Formula	Symmetry	System	Method	Remark	Result
otherwise H-covered Ge(001)-2×1	-	reaction Si2H6(g) → Si2H5* + H* (dissociative adsorption; Si2H5 goes to the Ge atom and H to the Sn atom) at the two atoms of one dimer (bare Ge and bare Sn), 2.56 nm² cell	transition-state theory on r²SCAN+rVV10	this method missed its lab check on barriers; a lower path may exist	log10 r (r in s⁻¹ per free site), from the gas phase at 1 Torr and 300 °C -1.0; log10 r (r in s⁻¹ per free site), from the gas phase at 1 Torr and 400 °C -0.5; log10 r (r in s⁻¹ per free site), from the gas phase at 1 Torr and 500 °C -0.1; log10 k_ads→TS (k in s⁻¹) at 300 °C 6.0; log10 k_ads→TS (k in s⁻¹) at 400 °C 7.0; log10 k_ads→TS (k in s⁻¹) at 500 °C 7.7
a-InGaZnO₄ obtained at a quenching rate of 270 K ps⁻¹	-	O atom (neighbours Zn at 1.88 Å (which has 3 O), In at 2.04 Å (3 O), In at 2.08 Å (5 O); 2.81 Å from the defect) at an O vacancy holding one H (charge 0; as H on metal; the missing O was bonded to 1 In, 1 Ga and 2 Zn; nearest metals Ga at 1.9 Å, Zn at 2.4 Å, Zn at 2.5 Å, In at 2.9 Å and Ga at 3.4 Å)	r²SCAN	a learned potential made the glass; this form is never the stable one in HSE06	s-like net spin within the atom's PAW radius 0.004 electrons; spin-up minus spin-down p occupancy of the atom's PAW sphere 0.049 electrons
gas-phase ion-pair formation e⁻ + SeH(NHMe) → SeH⁻ + NHMe⁺ (rearranged) + e⁻	-	-	r²SCAN-D4//ωB97X-D3(BJ)	not checked against measurements	0 K thermochemical threshold energy 6.09 eV
InP (indium phosphide)	-	hydrogen diffusing interstitially, path: the lowest for long-range travel, charge +1	r²SCAN	this method missed its lab check	ΔP_min, lowest principal value of the transition-state elastic dipole tensor less the orientational average of the ground-state one (P > 0 for expansion) -8.8 eV; middle eigenvalue of ΔP = P_saddle − ⟨P_ground state⟩, with ⟨ ⟩ the average over orientations (positive for lattice expansion) -1.8 eV; ΔP_max, largest principal elastic dipole of the transition state after subtracting the orientation-averaged ground-state dipole (positive for dilatation of the crystal) -1.4 eV
t-Hf₀.₅Zr₀.₅O₂ (001) slab in vacuum (P42/nmc, 6 cation layers)	-	indexed with a = 3.6 Å, b = 3.6 Å, c = 5.2 Å, alternating Hf/Zr layers, coverage of 1 HF per 26 Å² surface cell on each side	r²SCAN on r²SCAN+rVV10 geometries	not checked against measurements	bulk energy of the parent phase with respect to monoclinic P21/c bulk 113.7 meV per cation
OH-terminated amorphous SiO₂ (4.1 OH/nm²)	-	reaction O-H* + SiMe3(NMe2) → O-SiMe2(NMe2)* + CH4 (first ligand exchange), cell cross-section 1.45 nm² parallel to the surface	r²SCAN+rVV10	this method missed its lab check on barriers; a higher saddle may lie on the way; a lower path may exist; one patch of a glass that a learned potential made	E_a (relative to the adsorbed state) 1.85 eV; transition-state energy relative to the separated reactants 0.76 eV; backward barrier from the adsorbed products 2.80 eV; overall barrier height, largest energy difference between any state and a later, higher one, counting desorption 1.85 eV
bare MgO(100) surface	-	one impact of a neutral 35 eV Ar atom, incident along the normal, on a line that passes 1.09 Å from O at the top and 1.11 Å from Mg at the top, slab at 0 K, depths below the host's highest atom, negative above it	r²SCAN molecular dynamics	the total energy wasn't well conserved; one trajectory, not a mean	potential energy change ΔV at 28 fs along the trajectory 14.12 eV; potential energy change ΔV at 42.1 fs along the trajectory 18.56 eV; potential energy change ΔV at 113 fs along the trajectory 20.71 eV; potential energy change ΔV at 141.8 fs along the trajectory 17.66 eV; potential energy change ΔV at 176.4 fs along the trajectory 12.74 eV; potential energy change ΔV at 198.3 fs along the trajectory 12.11 eV
a shorted capacitor of polar (Pca21) Hf0.5Zr0.5O2 (001) between Ti-ended TiN(111) electrodes	-	8 cation planes thick, ordered alloy, rock-salt TiN strained to fit the film, abrupt single-domain model, polarization counted from cubic fluorite, with 1 O added for each outermost cation at its top interface, at the top electrode	PBEsol with a finer k-mesh on r²SCAN+rVV10 geometries	the same calculation in r2SCAN+rVV10 missed its lab check; a band edge is near the Fermi level in r2SCAN+rVV10, so carriers may spill into the film; includes any change in the interface's bonding	switching-induced shift of the electron injection barrier (P away from minus toward the electrode) 0.98 eV
hydrogenated amorphous SiC with 42 atomic percent hydrogen (simulated as Si₄₀C₄₄H₆₀)	-	reaction Si-Si + HCl → Si-Cl + H-Si of one molecule with one Si-Si bond, one typical site, d(Si–Si) = 2.4 Å, attacked Si coordination 1 H + 1 C + 2 Si, leaving Si coordination 3 C + 1 Si, angles to the bond at the leaving atom 89°, 111°, 119°	PBE0-D3(BJ) on r²SCAN+rVV10 geometries	not checked against measurements; the glass is a bond-switching model	energy of the unreacted molecule adjacent to the bond vs. the isolated molecule and guest-free glass -0.25 eV
clean Ge(001) 2×1	-	neutral P atom on Ge's site, cell cross-section 1.28 nm² parallel to the surface	HSE06-D3(BJ)//r²SCAN+rVV10	r2SCAN+rVV10 missed its lab check	layer-9-to-layer-6 segregation energy, negative values favour segregation -0.20 eV
rutile GeO2	P42/mnm	Ti on Ge's site, charge 0, atom: O with 2 Ge at 1.88 to 1.90 Å and 1 Ti at 1.93 Å, 1.9 Å from the defect	PBEsol ΔSCF on r²SCAN geometries	such values missed their lab check	ΔBE(O 1s) vs. defect-free bulk -0.33 eV
gaseous RuF5	-	p = 10 Pa, p(N₂) = 100 Pa	unimolecular rate theory on ωB97M-V//PBE0-D3(BJ)	this method missed its lab check on main-group rates; the vapour is mostly oligomers, which may decompose faster; faster routes may be missing	log10 of an upper bound on the summed one-step unimolecular decomposition rates via monomers in s⁻¹ at 100 °C -23.0; log10 of an upper bound on the summed one-step unimolecular decomposition rates via monomers in s⁻¹ at 200 °C -13.2; log10 of an upper bound on the summed one-step unimolecular decomposition rates via monomers in s⁻¹ at 300 °C -7.0; log10 of an upper bound on the summed one-step unimolecular decomposition rates via monomers in s⁻¹ at 400 °C -3.1; temperature at which an upper bound on the total one-step unimolecular decomposition rate by way of monomers reaches 0.01 s⁻¹ 445 °C